Simulation summary

Task: estimate the r2SCAN result for the neutral vacancy (V_{Si}) in Si (32-atom simulation cell).
Answer: theoretical energy of the lowest unoccupied state relative to the highest occupied state 0.000 eV

Q: What does PBEsol give for chalcopyrite CuGaSe2?
A: The theoretical energy of the lowest unoccupied state relative to the highest occupied state is 0.122 eV.